SrN₂O₆(110) [Pa3̄] with a CuAlSe₂(110) [I4̄2d] overlayer
functional: r²SCAN+rVV10 with HSE06 band edges
valence offset (film less substrate): 4.45 eV
conduction offset (film less substrate): 0.980 eV

In(001) [I4/mmm]/HoHg(100) [Pm3̄m]
functional: r²SCAN+rVV10
work of separation: 2.34 J/m²
shortest distance across: 3.12 Å
contact potential: 0.601 eV

bilayer with MoSe₂ on top of SnS
functional: r²SCAN+rVV10 with HSE06 band edges
electron barrier from the lower sheet into the upper: -0.779 eV

B₄Fe₄Pr (P4₂/n)
functional: r²SCAN
remark: 4f moments left out
largest atomic moment: 1.85 μB
magnetisation: 0.00 T
size of the spin polarisation at Fermi level: 0.00 %
lead of parallel spins over the best other order: -119 meV per magnetic atom